We ran r2SCAN ΔSCF on r2SCAN+rVV10 geometries on an O atom (bonded to Ru, and to Hf of the surface) of intact adsorbed RuO4 on aminated m-HfO₂(001) with 3.8 bridging NH₂/nm² and 3.8 bridging OH/nm² (coverage 0.95 per nm²) (remark: not checked against measurements; the surface is metastable, as it has a lower form; less sure, as electrons probably drifted into a level that the hole pulls down) and found that its O 1s core-level shift (CLS) from the line of O bound to Ru in gas-phase RuO₄ is -2.60 eV and its final-state relaxation contribution to the O 1s chemical shift from oxygen bonded to ruthenium in the free RuO₄ molecule is -2.24 eV. We ran DFT-PBEsol on rutile TiO₂ codoped with 1 Sc_Ti and 1 Cl_O per 16 f.u. (lowest arrangement found, stress-free, space group Cm, the ideal rutile cell's axes a ≤ b, single domain at 0 K and fixed strain) (remark: the same calculation in r2SCAN+rVV10 missed its lab check; the rutile cell can't hold a distortion that may lower it; the cell is polar, so this may be a frozen ferroelectric's response; undoped rutile TiO2 comes out much too soft) and found that its effective dielectric constant along the c axis over a ±1 MV/cm field range is 156, its change in c-axis polarization on applying 1 MV/cm along c with the stiffer polarity is 13.59 μC/cm², its capacitive energy density on charging to 1 MV/cm along +c or −c, whichever is dielectrically stiffer is 6.63 J/cm³, its field-induced polarization at 1 MV/cm along c (softer field polarity) is 13.88 μC/cm² and its dielectric energy storage density at 1 MV/cm along the more polarizable of the +c and −c directions is 6.78 J/cm³. We ran ωB97M-V/SMD//B3LYP-D4 on the aqueous-phase hydrolysis of the Ga-As linkage by water in the Ga(OH)₂(H₂O)-AsH₂ cluster representing GaAs (1 further explicit water, in pure water, hydrolysis) (remark: this method missed its lab check; includes the metal's uptake of water; the metal may hold too few waters) and found that its electronic energy of the second transition state relative to the separated reactants (Ga-O forms and Ga-As breaks) is 3.3 kJ/mol. We ran RPBE on r2SCAN geometries on substitutional Bi on the Ni site in amorphous Ni₆₀Nb₄₀ (mean over sites) (remark: not checked against measurements; a learned potential made the glass; only 1 site gave a value; sites were chosen for an easy hop of the host's atom) and found that its binding energy of the solute–V_Ni pair at neighbouring sites (positive = bound) is 0.47 eV and its migration barrier into a neighboring Ni vacancy is 0.06 eV.